First-principles data

Compound & Symmetry & System & Functional & Remark & Formation energy [eV] \\
\hline
As1 Ga3 In1 Sb3 & Amm2, no. 38 & neutral gallium vacancy (next to 2 As and 2 Sb), 32 atoms per supercell, pure elements as reference & DFT-LDA & doubtful: it includes the strain energy of another functional's geometry & 2.19 \\
SiGe7 & P-43m & neutral Ge vacancy (next to 4 Ge), 64-atom cell, Ge-rich & DFT (PBE) & doubtful & 2.17 \\
SbI$_3$ (antimony triiodide) & P$\bar{3}$1m, no. 162 & neutral iodine vacancy, 24-site supercell, μ_I at the I-rich limit & DFT-LDA & doubtful: it includes the strain energy of another functional's geometry & 2.25 \\
Ge3 N8 Si3 & R3, no. 146 & neutral nitrogen vacancy (next to 2 Ge and 1 Si), 28 atoms per supercell, pure elements as reference & DFT (PBEsol) & doubtful & 3.41 \\
Ga4 S1 Se2 Te1 & P3m1, no. 156 & neutral tellurium-on-sulfur antisite defect, 32 atoms per supercell, pure elements as reference & PBE+D4 & doubtful: it includes the strain energy of another functional's geometry & 0.71 \\
Pb1 Se2 Sn1 Te1 & R3m, no. 160 & neutral lead-on-tin antisite defect, 35 atoms per supercell, pure elements as reference & PET-MAD-S 1.6 (machine-learned potential) & doubtful: it includes the strain energy of another functional's geometry & -0.07 \\
MnB$_2$ (manganese diboride) & P6/mmm, no. 191 & neutral boron vacancy, 24-site supercell, μ_Mn at the Mn-rich limit & SevenNet-0 (machine-learned potential) & not the ground state & -0.37 \\
C2 Ge1 Si2 Sn1 & P3m1, no. 156 & neutral silicon vacancy (next to 4 Ge), 36 atoms per supercell, pure elements as reference & PET-OMAD-S (machine-learned potential) & - & -0.43 \\
Al1 Li1 Ni4 Se8 & I$\bar{4}$m2, no. 119 & neutral nickel vacancy, 28 atoms per supercell, pure elements as reference & r2SCAN meta-GGA & - & 1.91 \\
InAlAsSb & R3m & neutral In-on-Al antisite, 28-atom cell, from the pure elements & DFT (PBE) & - & 0.06 \\
Sc7AlN8 & C2/m & neutral N vacancy (site 3 of 4), 32-atom cell, from the pure elements & DFT (PBEsol) & doubtful & 3.57 \\
MgZn2O3 & R3 & neutral O vacancy (site 4 of 4), 24-atom cell, from the pure elements & PBE+D3(BJ) & doubtful: it includes the strain energy of another functional's geometry & 3.57 \\